1. ordered HfS0.75Se1.25 (space group Cm): optB88-vdW (remark: doubtful) me* 0.47 mₑ
2. S3 Sb2 (space group R-3m), sheet, 3L: LDA (VWN) me* 0.14 mₑ
3. ordered In0.5GaAl0.5O3 (space group R3): PBEsol me* 0.24 mₑ
4. ordered CuIn0.5Al0.5O2 (space group P-3m1): PBEsol me* 0.52 mₑ
5. Li4CuAg3S4 (space group I-42m): r2SCAN me* 0.11 mₑ
6. MgZn2Cd3O6 (space group Cm): PBE me* 0.12 mₑ
7. K3NaIn4Te8 (space group P422): PBEsol+D3(BJ) me* 0.25 mₑ
8. ordered WS1.5Se0.5 (space group Cm): PBE+D3(BJ) (remark: doubtful) me* 0.50 mₑ
9. Bi2 Ge1 Se2 Te2 (space group R3m): rev-vdW-DF2 (remark: doubtful) me* 0.15 mₑ
10. ordered Hf0.5Zr0.5SSe (space group Cm), sheet, 1 layer thick: r2SCAN (remark: doubtful) me* 0.41 mₑ
11. Ge2SSe (space group P21/m): r²SCAN+rVV10 me* 0.28 mₑ
12. F6 Sc1 Y1 (space group Fm-3m): r2SCAN (remark: doubtful) me* 2.02 mₑ